TiVO3 (space group #148), Sn-for-Ti substitution, substitution level 1/8; N12; calculated widest gap near the Fermi level: 0.276 eV; calculated gap between filled and empty levels: 0.276 eV
Ca2PdH4 (space group #139); WC; calculated widest gap near the Fermi level: 0.343 eV; calculated gap between filled and empty levels: 0.343 eV
Rb2TeCl2Br4 (space group #87), Al-for-Te substitution, substitution level 1/4; HSE; calculated widest gap near the Fermi level: 2.854 eV; calculated gap between filled and empty levels: 0.000 eV
NbCl2I2 (space group #71), neutral I monovacancy (site 2 of 2), simulation box of 40 atoms; HSE06+D3(BJ); calculated widest gap near the Fermi level: 1.429 eV; net spin moment of the cell: 1 μB; largest spin moment on one atom: 0.170 μB
GaAl2As2Sb (space group P1), neutral Ga-on-As antisite (site 2 of 4), 48-atom cell; HSE (remark: doubtful: the moment doesn't fit the electron count, so bands are partly filled on this k-mesh); calculated widest gap near the Fermi level: 0.206 eV; calculated gap between filled and empty levels: 0.000 eV; net spin moment of the cell: 0.760 μB; largest spin moment on one atom: 0.150 μB
Ga8Te4SeS3 (space group #6), neutral Ga monovacancy (site 7 of 8), simulation box of 32 atoms; HSE06+D3(BJ) (remark: doubtful); calculated widest gap near the Fermi level: 0.901 eV
Ag2CdSnTe4 (space group #121), Se-for-Te substitution, substitution level 1/16; HISS; calculated widest gap near the Fermi level: 0.933 eV; calculated gap between filled and empty levels: 0.933 eV
YSc5Ga2N8 (space group Cm), neutral Ga vacancy (5-fold site), 48-atom cell; HSE; calculated widest gap near the Fermi level: 1.705 eV; calculated gap between filled and empty levels: 0.000 eV